Computed values

With r²SCAN+rVV10, we obtain for a surface O atom (bonded to H and 2 Al, and to Al of the adsorbate; 0.1 Å above the adsorbate-free surface's top heavy atom) beside the adsorbed product of the step (O)2AlCl* + H2O → (O)2Al(OH)* + HCl (earlier: AlCl3 monomer binds at O-H and loses Cl as HCl, then the grafted group loses Cl as HCl to another O-H) on hydroxylated α-Al2O3(0001) slab carrying 15.3 bridging OH groups per square nanometer of surface (θ = 0.73 nm⁻²) (remark: the product may have lower forms) a d(O–H) of 0.97 Å, a minimum O–Al bond length of 1.88 Å, an O-Al bond length (max) of 2.11 Å and a r(O_surf–Al_ads) of 1.86 Å.
With r²SCAN+rVV10, we obtain for a surface O atom (bonded to H and Ga; accepting an H bond from N, donating an H bond to O; level with the adsorbate-free surface's top heavy atom) beside reacted aniline (turned into C6H8N (with H from the slab, with no bond to the surface)) on GaN(0001), with OH on three in four of the top Ga atoms and H2O on the rest (coverage 0.95 per nm²) (remark: the slab has an unscreened polarization field; the surface is metastable, as it has a lower form; other products may be lower) a d(O–H) of 0.98 Å, a d(O–Ga) of 1.83 Å, a H-bond distance between its own H and the accepting O atom of 1.79 Å and a H···A distance as acceptor A in N–H···A of 1.44 Å.